Simulation summary

AlN:In (8.33 cat%), layered hexagonal structure with the layers fixed flat, epitaxially strained to the (0001) plane of the wurtzite phase at -3% biaxial strain, single Al44In4N48 SQS | r2SCAN (remark: the same calculation in HSE06 missed its lab check) | calculated band gap (counting any defect levels): 3.0 eV
Ca-doped monoclinic HfO2 (P21/c) with Ca on 3.12% of cation sites and charge-compensating vacancies on 1.56% of O sites, in-plane lattice fixed to the polar phase's (001) plane at -3% biaxial strain, most stable orientation of this phase, one Hf31CaO63 special quasirandom structure | r²SCAN+rVV10 (remark: not checked against measurements) | calculated band gap (counting any defect levels): 4.2 eV
antipolar orthorhombic (Pbca) HfO2 with Si on 12.5% of the cation sites, with the dopants filling adjacent cation planes in turn, normal to the polar phase's a axis, supercell of Hf28Si4O64, σij = 0 for all components | HSE06 on r²SCAN+rVV10 geometries (remark: not checked against measurements) | calculated band gap (counting any defect levels): 5.5 eV
SrHfO3 perovskite with 2 Ta on Hf sites and 1 strontium vacancy per 8 f.u., lowest-energy configuration found, zero stress, space group P1 | DD-PBE0 on r²SCAN+rVV10 geometries (remark: not checked against measurements) | calculated band gap: 5.7 eV
Mg-doped tetragonal (P42/nmc) HfO2 with Mg on 3.12% of cation sites and compensating vacancies on 1.56% of O sites, in-plane lattice fixed to the polar phase's (111) plane at +3% biaxial strain, most stable orientation of this phase, one Hf31MgO63 special quasirandom structure | LDA (remark: not checked against measurements; the tetragonal cell is distorted, and is tetragonal only on average) | calculated band gap (counting any defect levels): 4.1 eV
180° domain wall of (100) orientation in ZrO2 in its polar orthorhombic Pca2_1 structure, tetragonal displacement pattern conserved, zero shift between polar layers, (εa, εb) = (0%, +1.5%) perpendicular to P | r²SCAN+rVV10 (remark: not checked against measurements) | calculated band gap (of a single domain, on the supercell's k-mesh): 4.4 eV | calculated band gap (with the walls, on the supercell's k-mesh): 4.3 eV | valence band edge relative to a single domain's: 0.01 eV | conduction band edge relative to a single domain's: -0.09 eV
Y-doped tetragonal (P42/nmc) HfO2 with Y on 6.25% of cation sites and compensating vacancies on 1.56% of O sites, in-plane lattice fixed to the polar phase's (001) plane at -3% biaxial strain, most stable orientation of this phase, one Hf30Y2O63 special quasirandom structure | HSE06 on r²SCAN+rVV10 geometries (remark: not checked against measurements) | calculated band gap (counting any defect levels): 5.7 eV
layered hexagonal (held flat) GaN with Sc on 41.7% of the cation sites, clamped to the wurtzite phase's (0001) plane at 0% biaxial strain, one quasi-random Ga28Sc20N48 cell | HSE06 on r²SCAN+rVV10 geometries (remark: this method missed its lab check) | calculated band gap (counting any defect levels): 3.0 eV
Ti-site-substituted TiO2 of α-PbO2 type containing 3 Si per 8-formula-unit cell, SG P1, 1 SQS cell, unstressed | HSE06 on r²SCAN+rVV10 geometries (remark: not checked against measurements; the α-PbO2-type cell's phonons weren't tested) | calculated band gap: 4.0 eV
P21/c monoclinic phase of HfO2 with C dopants occupying 12.5% of cation sites, cell and ions relaxed to zero stress, single Hf28C4O64 SQS cell | r²SCAN+rVV10 (remark: not checked against measurements) | calculated band gap (counting any defect levels): 4.2 eV
Ba-doped monoclinic ZrO2 (P21/c) with Ba on 9.38% of cation sites and charge-compensating vacancies on 4.69% of O sites, cell and ions relaxed to zero stress, single Zr29Ba3O61 SQS cell | HSE06 on r²SCAN+rVV10 geometries (remark: not checked against measurements) | calculated band gap (counting any defect levels): 5.1 eV
tetragonal (P42/nmc) HfO2 with Ce on 6.25% of the cation sites, with the dopants filling adjacent cation planes in turn, normal to the polar phase's c axis, stress-free, Hf30Ce2O64 cell | HSE06 on r²SCAN+rVV10 geometries (remark: not checked against measurements) | calculated band gap (counting any defect levels): 4.2 eV
(001) rs-MgO/rs-BeO SL, 2 and 1 cation planes in turn, stress-free, space group Cc | r²SCAN+rVV10 (remark: not checked against measurements; the rock-salt cell is probably only metastable; functionals give different forms of the rock-salt cell; functionals give different space groups) | calculated band gap: 5.4 eV
wurtzite AlN with B on 16.7% of the cation sites, with the dopants confined to every second basal plane, stress-free, Al40B8N48 cell | LDA (remark: the same calculation in HSE06 missed its lab check) | calculated band gap (counting any defect levels): 3.6 eV
polar orthorhombic (space group No. 29) Hf0.5Zr0.5O2 co-substituted with Y (3.12% of cation sites) and Sc (3.12% of cation sites) plus compensating O-site vacancies (1.56% of O sites), cell and ions relaxed to zero stress, single Hf15Zr15YScO63 SQS cell | HSE06 (remark: not checked against measurements) | calculated band gap (counting any defect levels): 5.1 eV
zinc blende Al0.83Sc0.17N with O on 12.5% of the anion sites and compensating vacancies on 4.17% of the cation sites, stress-free, one quasi-random Al38Sc8N42O6 cell | HSE06 on r²SCAN+rVV10 geometries (remark: this method missed its lab check) | calculated band gap (counting any defect levels): 4.0 eV